DFT results

Calculations on Ca3Zn3Te2O12 (Ia-3d) with DFT-r2SCAN yield a formation energy of -2.1 eV/atom.
Calculations on PmYNb2O8 (I-4) with DFT-r2SCAN yield a formation energy of -3.4 eV/atom.
Calculations on PdV4Te8 (R-3m) with r2SCAN+rVV10 yield a formation energy of -0.4 eV/atom.
With DFT-r2SCAN, we obtain for V11Ga (Immm) a formation energy of -0.1 eV/atom.
With r2SCAN+rVV10, we obtain for AgSn2TeS3 (R-3m) a formation energy of -0.3 eV/atom.
Calculations on Cs2UO2(P2O7) (Pmmn) with DFT-r2SCAN yield a formation energy of -2.8 eV/atom.
Calculations on La3Rh7Ge2 (R-3m) with DFT-r2SCAN yield a formation energy of -0.8 eV/atom.
With r2SCAN+U, we obtain for Sr6MnO8 (Fm-3m) a formation energy of -2.8 eV/atom.